[r2SCAN] β-NiZn (Pm-3m) (remark: the magnetic order is undecided): magnetic moment per atom = 0.10 μB per atom
[r2SCAN] K2BaTa2O7 (I4/mmm): magnetic moment per atom = 0.00 μB per atom
[r2SCAN+rVV10] K2Ag2SnTe4 (Fmm2): magnetic moment per atom = 0.00 μB per atom
[HSE06] MgGaO(BO3) (Pnma): magnetic moment per atom = 0.00 μB per atom
[HSE06] MgBe15Ge16P32 (P-4): magnetic moment per atom = 0.00 μB per atom
[r2SCAN] LaWN3 (C2/c): magnetic moment per atom = 0.00 μB per atom
[r2SCAN] PdCd4 (Im-3m): magnetic moment per atom = 0.00 μB per atom
[r2SCAN] Ir2Pd (P-3m1): magnetic moment per atom = 0.00 μB per atom
[r2SCAN] GaAl35As36 (P-3m1): magnetic moment per atom = 0.00 μB per atom
[r2SCAN+rVV10] Cs2InCl5 (Pnma): magnetic moment per atom = 0.00 μB per atom
[r2SCAN] Pd4Au3Al (C2/m): magnetic moment per atom = 0.00 μB per atom
[r2SCAN] V2BN (Cmcm): magnetic moment per atom = 0.00 μB per atom
[r2SCAN] NpGa3 (Pm-3m): magnetic moment per atom = 0.00 μB per atom
[r2SCAN+rVV10] SrAu2SiSe4 (I222): magnetic moment per atom = 0.00 μB per atom
[r2SCAN] Sc5AsS4 (C2/m): magnetic moment per atom = 0.00 μB per atom
[r2SCAN] Y4AgSe3 (Cmmm): magnetic moment per atom = 0.00 μB per atom
[r2SCAN+rVV10] C40 NbSi2: magnetic moment per atom = 0.00 μB per atom
[PBEsol] Nb2GeC MAX phase (P6_3/mmc): magnetic moment per atom = 0.00 μB per atom
[r2SCAN+rVV10] Zn3Al2Se6 (R3): magnetic moment per atom = 0.00 μB per atom
[r2SCAN+U] Ca24Co5TiO36 (P-3) (remark: the magnetic order is undecided): magnetic moment per atom = 0.02 μB per atom
[r2SCAN] KDyTiO4 (Pbcm) (remark: 4f moments left out): magnetic moment per atom = 0.00 μB per atom
[optB86b-vdW] HfTaSe (P4/nmm): magnetic moment per atom = 0.00 μB per atom
[r2SCAN+rVV10] K3Sc(PO4)2 (P-3m1): magnetic moment per atom = 0.00 μB per atom
[r2SCAN] Fe2GaSi (P4/mmm) (remark: the magnetic order is undecided): magnetic moment per atom = 0.07 μB per atom